We ran DD-PBE0 on HSE06 geometries on Sn_Ge–H_i in diamond-cubic Ge in Fd-3m, cubic (at the measured lattice, charge 0, spin 1/2, about C3v symmetry, nucleus: Ge with 4 Ge at 2.45 Å, 4.11 Å from the atom with the most spin, mean of 3 alike) (remark: this charge is never the stable one; sensitive to the k-mesh; rough, as it's sensitive to the k-mesh; the isotropic part lacks core polarization) and found that its a_iso(⁷³Ge) is -8.14 MHz and its anisotropic ⁷³Ge hyperfine coupling constant b (A∥ = a + 2b) is -1.09 MHz.